Simulation summary

- Bi2ZnRb4 (R-3m): r2SCAN+rVV10 unsigned quadrupole coupling constant (QCC) of Bi 286 MHz, Bi NQR frequency ν_NQR (highest line) 47.7 MHz
- SnMnAgTe3 (P21/m): r2SCAN+rVV10 Sn-site V_zz 4.68 ×10²¹ V/m², Sn quadrupolar asymmetry parameter η_Q 0.22
- calcium ruthenium trioxide (R-3): r2SCAN calculated band gap E_g 0.6 eV [experiment: CaRuO3 (Pnma): band gap = 0 eV (a metal, no gap)]
- Rh2PdTe2 (Ibam): r2SCAN Bader partial charge averaged over Pd sites -0.21 e, Bader partial charge averaged over Rh sites -0.17 e, Bader partial charge averaged over Te sites 0.28 e
- SrCo3P3O12 (Imma): r2SCAN+U E_form -2.3 eV/atom
- GaZn2Ba6 (Fmmm): r2SCAN+rVV10 mean Bader basin volume V_Bader of Ba 41.2 Å3, mean Bader basin volume V_Bader of Zn 44.1 Å3, mean Bader basin volume V_Bader of Ga 47.1 Å3
- SrPd4In (F-43m): r2SCAN absorptive part of the interband relative permittivity at 3 eV 7.8, absorptive part of the interband relative permittivity at 5 eV 6.0
- Zn2BaK2Se4 (C2/m): r2SCAN with spin–orbit coupling magnitude of the valence-band spin splitting 0.00 meV, spin-splitting parameter α of the valence band 0.00 eV Å, SOC-induced conduction-band spin splitting 0.00 meV, conduction band spin splitting parameter α_c 0.00 eV Å
- In2MnCaCl6 (R-3): r2SCAN+U+rVV10 shifted to the HSE06 gap photon energy at which the direct absorption coefficient reaches 1 μm⁻¹ 4.42 eV, calculated absorption onset relative to the band gap 0.04 eV, photon energy at which the direct absorption coefficient reaches 10 μm⁻¹ 4.49 eV, direct optical absorption coefficient α at λ = 589 nm 0.00 per μm, ideal solar cell efficiency for a 0.5 μm thick absorber with direct absorption only 0.0 %
- fcc scandium(II) hydride: r2SCAN Sc 3d contribution to N(E_F) in states per eV per Sc atom 0.61, H 1s contribution to N(E_F) in states per eV per H atom 0.004
- chromium oxide bromide (Pmmn): r2SCAN+U+rVV10 band gap pressure coefficient -20.4 meV/GPa, calculated dE_g/d ln V 0.69 eV, calculated a_V (lowest direct gap) 0.06 eV, normalized volume derivative of the magnetic moment, (V/M)(dM/dV) 0.06, bulk modulus 33.7 GPa
- Ag3CeBr2Cl6 (C2/m): r2SCAN+rVV10 4d orbital population per Ag atom (occupied states) 9.8, centre of gravity of the occupied Ag 4d states with respect to the Fermi energy -2.71 eV, 5d orbital population per Ce atom (occupied states) 1.9, 4f orbital population per Ce atom (occupied states) 1.0, centre of gravity of the occupied Ce 4f states with respect to the Fermi energy -1.80 eV, 4p orbital population per Br atom (occupied states) 5.4